PBEsol predicts that Si substituting for Al in Cu2ZnAlSe4 (I-42m) (1 in 4) has a substitution energy E_sub of 0.8 eV.
HSE06 predicts that Zn substituting for Sn in SrSn2 (P-3m1) (1 in 18) (remark: doubtful) has a substitution energy E_sub of 0.3 eV.
MS2 predicts that Nb at the Sc position in C15 Ir2Sc (Fd-3m, #227) (1 in 8) (remark: doubtful: it includes the strain energy of another functional's geometry) has a substitution energy E_sub of 1.6 eV.
MACE-MPA-0 (machine-learned potential) gives Al at the Hg position in β-mercury tetraborate (1 in 4) a substitution energy E_sub of -4.0 eV.
HSE06 gives P at the O position in corundum-type vanadium(III) oxide (R-3c, #167) (1 in 24) (remark: doubtful: it includes the strain energy of another functional's geometry) a substitution energy E_sub of 7.6 eV.
optB88-vdW predicts that Sb substituting for Ge in W2GeSi3 (P21/m) (1 in 4) (remark: doubtful: it includes the strain energy of another functional's geometry) has a substitution energy E_sub of 1.9 eV.
PBEsol gives Be substituting for C in Ag2CO3 (P21/m) (1 in 6) a substitution energy E_sub of -0.4 eV.
r²SCAN gives Cd at the Zn position (next to 4 Ca and 4 La) in CaLa2Zn3 (P4/mmm, #123) (1 in 12) a substitution energy E_sub of -0.2 eV.
SevenNet-l3i5 (machine-learned potential) predicts that H at the O position (site 1 of 2) in Bi2CdO6Pb (R3, #146) (1 in 24) has a substitution energy E_sub of 2.5 eV.
PBEsol predicts that Zn at the Pt position in Pt4W (C2/m, #12) (1 in 24) has a substitution energy E_sub of -0.5 eV.
HSE06 predicts that Al substituting for Fe (16-fold site) in HfFe5 (F-43m) (1 in 20) (remark: doubtful: it includes the strain energy of another functional's geometry) has a substitution energy E_sub of 0.2 eV.
PET-OMat-S+D3(BJ) (machine-learned potential) predicts that Te substituting for P in BaSrAg2P2 (P-3m1) (1 in 8) has a substitution energy E_sub of -0.2 eV.